HfSiO4 (space group I41/amd), (310) surface by DFT-r2SCAN => surface energy 1.40 J/m2
SiTe (space group C2/m, No. 12) by r2SCAN+rVV10 => calculated band gap 0.00 eV [measured: SiTe (amorphous): optical gap 1.24 eV (mobility edge to mobility edge transition, pump-probe reflectivity)]
Ca2InN (space group Cmcm, No. 63), (150) surface plane by DFT (LDA) => work function 3.18 eV
YNi3Sn2 (space group P-62m, No. 189) by DFT-r2SCAN => formation energy -0.44 eV/atom
ordered Ba1.5Ca0.5SnO3 (space group P-3m1, No. 164) by DFT-r2SCAN => formation energy -2.54 eV/atom
BiScS3 (space group Pnma, No. 62) by r2SCAN+rVV10 => volume 23.2 Å³/atom
orthorhombic BiSbSe3 (space group Pnma), (201) surface by r2SCAN+rVV10 => surface energy 0.30 J/m2
NiRhGa (space group C2/m, No. 12) by DFT-r2SCAN => largest atomic moment 0.77 μB, magnetisation 0.19 T, size of the spin polarisation at Fermi level 31 %, lead of parallel spins over the best other order 26 meV per magnetic atom
Mn4Ni15Pd (space group P4/mmm, No. 123) by DFT-r2SCAN => magnetic moment 1.26 μB/atom
Sc6SbSe3 (space group P21/m) by DFT-r2SCAN => bulk modulus 69 GPa
SmBi3O4Cl4 (space group P4mm, No. 99) by DFT-HSE06 (remark: 4f levels left out) => calculated band gap 3.69 eV
RbInMo2O8 (space group P-3m1, No. 164) by DFT-r2SCAN => shear modulus 18 GPa, Young's modulus 45 GPa
La2Ir2O7 (space group Fd-3m), neutral O vacancy by DFT-PBEsol => change of the net moment by a vacancy 0.00 μB
Ti3Ag2 (space group I4/mmm, No. 139), (001) surface plane by DFT-r2SCAN => work function 4.17 eV
Fe6Ga2B (space group Fm-3m, No. 225) by DFT-r2SCAN => mean surface energy of the equilibrium shape 1.806 J/m², flatness of the equilibrium shape 1, elongation of the equilibrium shape 1, sphericity of the equilibrium shape 0.97, formation energy of a 5 nm particle 0.147 eV per atom
BiScO3 (space group R3c, No. 161) by DFT-HSE06 => calculated band gap 4.22 eV